Calculated properties

Within HSE06 ΔSCF on r2SCAN+rVV10 geometries, a C atom (bonded to 3 H and N; one of 2 alike) of intact adsorbed SiH3(NMe2) on hydroxylated m-HfO2(-111) slab with 2.3 singly coordinated and 2.3 bridge-bonded OH groups per nm² of surface (areal coverage of 0.76 per square nanometer) (remark: its lab check passed, but had no case like this) is found to have a core-level C 1s binding energy (from the vacuum level of the adsorbate-free surface, calibrated to one measured line) of 289.92 eV. Within HSE06 ΔSCF, an N atom (bonded to 1 Si at 1.78 Å and 3 Ga at 1.89 to 1.99 Å; 1.9 Å from the defect's centre; 0.9 Å into the GaN from the interface) at a Ga dangling bond (backed by three N) (charge +1; 1.0 Å into the GaN from the interface) in a stack of SiO2/GaN(1-100) (remark: atoms' shifts narrowly missed their lab check; one small model of the interface) is found to have a core-level N 1s binding-energy shift (relative to the mean line inside the GaN without the defect) of 1.11 eV. Within transition-state theory on RPBE//r2SCAN+rVV10, the reaction OH* → O* + H* (ligand's decomposition on a metal; following H2O → OH* + H) on clean platinum (111) surface (surface supercell of 1.07 nm²) (remark: not checked against measurements; its electronic state is in doubt) is found to have a log10 of the rate constant of crossing the barrier in s⁻¹ (100 °C) of 1.4, a log10 of the rate constant of crossing the barrier in s⁻¹ (200 °C) of 3.9, a log10 of the rate constant of crossing the barrier in s⁻¹ (300 °C) of 5.5 and a log10 of the rate constant of crossing the barrier in s⁻¹ (400 °C) of 6.6. A Te–N defect pair (Te_{As}–N_{As}) in ZB GaAs (charge +1, atom: Ga with 1 N at 2.03 Å, 2 As at 2.48 Å and 1 Te at 2.74 Å, 2.0 Å from the defect) was studied in r2SCAN, where its Bader charge of Ga (ground state) equals 0.87 e and its change in the Bader charge of Ga (from the perfect crystal) equals 0.20 e. A surface Si atom (bonded to Si and 4 Ti, and to 2 C and Co of the adsorbate; level with the adsorbate-free surface's top heavy atom) beside intact adsorbed dicobalt hexacarbonyl tert-butylacetylene on bare C54-TiSi2(001) (coverage 0.64 per nm²) was studied in r2SCAN ΔSCF on r2SCAN+rVV10 geometries (remark: its lab check passed, but had no case like this; the thin slab distorts; the surface is metastable, as it has a lower form; partly dissociated, with a bond stretched by over 18%), where its core-level Si 2p3/2 binding energy (from the Fermi level, calibrated to one measured line) equals 99.67 eV, its core-level Si 2p3/2 binding-energy shift (relative to the substrate's own line) equals 0.70 eV, its initial-state part of the Si 2p3/2 shift (relative to the substrate's own line) equals 0.59 eV and its final-state (screening) part of the Si 2p3/2 shift (relative to the substrate's own line) equals 0.11 eV. Within DD-PBE0 + transition-state theory with r2SCAN prefactors, the Cl_O defect in a-In-Ga-Zn-O with a cation ratio of In:Ga:Zn = 2:1:1 (per-site values, averaged) (remark: a learned potential made the glass; not checked against measurements; a lower hop is often missed; one hop doesn't show how mobile it is) is found to have a log10 of the lowest-barrier hop's rate per second (charge +1, Cl moves to another place, at 100 °C) of -10.8, a log10 of the lowest-barrier hop's rate per second (charge +1, Cl moves to another place, at 250 °C) of -4.0 and a log10 of the lowest-barrier hop's rate per second (charge +1, Cl moves to another place, at 400 °C) of -0.3. Within ωB97M-V/SMD//B3LYP-D4, the aqueous cleavage of the Ge-Ge bond of GeH2(OH)-GeH3 (a cluster model of germanium) by acid hydrolysis with H3O⁺ (direct reaction in 1 M etchant without forming an adduct, 3 extra explicit solvent waters) (remark: this method missed its lab check; probably too high, as the hydronium must stay beside the bond) is found to have an electronic energy of the reactant complex relative to the separated reactants of -44.6 kJ/mol, an electronic energy of the transition state relative to the separated reactants (Ge-O forms, Ge-Ge breaks and H transfer) of 130.0 kJ/mol and an electronic energy of the product complex relative to the separated reactants of -36.7 kJ/mol. An In atom (bonded to 5 O; 2.47 Å from the defect) at interstitial H (charge +1; as a hydroxyl; nearest metals In at 2.5 Å, In at 2.6 Å, In at 2.7 Å, In at 2.8 Å and In at 3.2 Å) in a-In-Zn-O (cation ratio In:Zn = 5:1) was studied in r2SCAN (remark: such values missed their lab check, which had only other elements; a learned potential made the glass), where its quadrupole coupling C_Q of ¹¹⁵In equals 295 MHz and its field-gradient asymmetry η equals 0.74. a bilayer of GaSe-type GaInS2 (S-Ga-In-S from the bottom) on HfSe2 in AbC BaaB stacking (sites lettered from the bottom, anions in capitals, strained to a common lattice) was studied in LDA (remark: not checked against measurements), where its theoretical band gap equals 0.24 eV. Within RPBE//r2SCAN+rVV10, the reaction HCl(g) → HCl(surface, split or whole) on Si(110), with one H on each top Si atom, after adsorbing 4.8 HCl per nm² (1.25 nm² cell) (remark: r2SCAN+rVV10 missed its lab check on metals; a rebuilt layer, which a real surface needn't reach) is found to have a mean reaction energy (from 3.2 per nm² up to this coverage) of -0.14 eV. HCHO* dissociation to HCO* + H* on Cl/Ir(111) with 7.8 Cl atoms/nm² (A = 1.03 nm²) was studied in optB88-vdW//rev-vdW-DF2 (remark: the same calculation in rev-vdW-DF2 missed its lab check on clean surfaces' barriers; the layer rearranges into a higher form than its reference, and a lower one may exist; an adsorbed state may be short-lived; the search may have missed a lower arrangement of the layer), where its activation barrier from the adsorbed reactant equals 0.41 eV. Ba incorporated on the Bi sublattice in monoclinic BiSbTe3 [P2/m] (ordered alloy) was studied in HSE06, where its distance from the Ba atom to its nearest neighbour, Te (charge -1) equals 3.33 Å and its displacement of the Ba atom from the lattice site (charge -1) equals 0.11 Å.